Calculated properties

- GaAl2BP4 [R3m], -2.4% biaxial strain in the (0001) plane: DFT-PBEsol calculated band gap 0.63 eV
- TiSi2C3 [I-4m2]: DFT-r2SCAN volume 11.3 Å³/atom
- Nb4AlGeC2 [P-6m2]: DFT-PBEsol bulk modulus 193 GPa
- YAgSi [P-6m2]: DFT-r2SCAN elastic Debye temperature 319.6 K
- RbInF2Cl2 [P4/mmm]: PET-MAD-S 1.6 (machine-learned potential) elastic constant C44 11.87 GPa, Poisson's ratio (Hill average) 0.299, longitudinal speed of sound in a polycrystal 4.522 km/s, transverse speed of sound in a polycrystal 2.420 km/s, elastic Debye temperature 278.2 K
- HfTaS3Se [P3m1]: DFT (LDA) volume 19.8 Å³/atom
- V4N3 [I4/mmm]: DFT-r2SCAN density of states within about 0.2 eV of the Fermi level 0.573 states/eV per atom
- Fr2MnI5Cl [I4mm]: DFT-PBEsol formation energy -1.12 eV/atom
- Pb2CdSnTe4 [R-3m]: DFT (LDA) lowest optical phonon at the zone centre (negative if imaginary) 41.84 cm⁻¹
- Y2Pt2In [Immm]: DFT-r2SCAN (remark: without LO-TO splitting) highest zone-center phonon 180 cm-1
- LiNi2AsP [Cmcm]: DFT-r2SCAN density of states within about 0.4 eV of the Fermi level 0.520 states/eV per atom, shear modulus (Hill average) 31.41 GPa, Young's modulus (Hill average) 85.81 GPa, highest zone-centre vibration of the computed cell 387.1 cm⁻¹, energy of mixing from LiNi2P2 and LiNi2As2 in the I4/mmm structure 7.919 meV/atom, Poisson's ratio (Hill average) 0.366
- YMgPd6 [P4/mmm]: DFT-r2SCAN resistivity at 300 K 18.4 μΩ cm